Computed values

1. a-InGaZnO$_{4}$ model prepared by cooling at 270 K/ps, In atom (bonded to 6 O; 3.22 Å from the defect) at an O vacancy holding one H (charge -1; as H on metal; the missing O was bonded to 1 In, 1 Ga and 1 Zn; nearest metals Zn at 1.5 Å, Ga at 2.0 Å, In at 2.8 Å, In at 3.2 Å and Ga at 3.3 Å): DFT-r2SCAN (remark: not checked against measurements; a learned potential made the glass; it may ionize in a larger cell; metals trap two of the electrons, and in HSE06 such forms are almost never as stable as charge +1; without the cell's charged background, about 0.2 eV higher per unit of positive charge; with the core hole its sign may differ) initial-state chemical shift of the In 1s binding energy from its mean in the defect-free film 0.06 eV, change in the atom's initial-state In 1s binding energy on introducing the defect 0.04 eV